With HSEsol, we obtain for a (110) slab of orthorhombic AlTi3O (#63) (5.8 Å slab) (remark: doubtful: it includes the strain energy of another functional's geometry) a surface energy σ of 2.32 J/m².

Calculations on Ca2Pt2Ge (Fdd2) with HSE06 hybrid DFT yield a DOS near EF (about ±0.4 eV) of 0.297 states/eV per atom.

Calculations on a (10-10) slab of trigonal La2CaTe3 (#164) (3.9 Å slab) with r2SCAN meta-GGA yield a mean NN distance of 3.037 Å, a vertical distance between the film's topmost and bottommost nuclei of 3.551 Å and a minimum atomic pair distance r_min of 2.973 Å.

Calculations on a neutral missing Si atom (V_Si) (next to 1 Nb, 4 Si, 5 Ti and 2 Zr) in monoclinic Ti6NbZrSi8 (#10) (32-atom supercell, referenced to the pure elements) with BEEF-vdW (remark: doubtful: it includes the strain energy of another functional's geometry) yield a ΔEf of 1.79 eV.

With r2SCAN meta-GGA, we obtain for Ti substituting for V in V2W3N5 (P-6m2) (1 in 8) a unit-cell parameter a of 2.820 Å, a unit cell dimension c of 13.96 Å, a mean distance between the dopant and its 6 nearest neighbours of 2.123 Å and a lattice volume change on a per-atom basis of 0.679 %.

Calculations on Sn substituting for Ga (Sn_Ga) in hexagonal Ga2Mo2C (#194) (substitution level 1/16) with DFT-LDA yield a DOS near EF (about ±0.4 eV) of 0.437 states/eV per atom.

With r2SCAN meta-GGA, we obtain for Ge substituting for Ga in RuIr6Ga (P4/mmm) (1 in 4) a substitutional energy of 0.79 eV.

With PET-MAD-S 1.6 (machine-learned potential), we obtain for a (010) slab of orthorhombic ZnPtSr2 (#38) (4.4 Å slab) a surface energy σ of 0.56 J/m².